DFT results

1. iridium thermal ALD on the Ir(111) surface by alternating Ir(acac)(CO)2 and N2O pulses, doses: 10 Pa for 2 s then 100 Pa for 10 s, with 5 s purges, acac: acetylacetonate: a mean-field microkinetic model on RPBE//rev-vdW-DF2 (worse than guessing on published processes) (remark: this model missed its lab check; the model has no sink for the precursor's carbon, so any that stays limits growth; no growth of Ir, with solid C favoured; that may be false, as this functional puts deposition too far uphill; not yet steady) net Ir deposition per ALD cycle at 200 °C 0.0052 atoms/nm²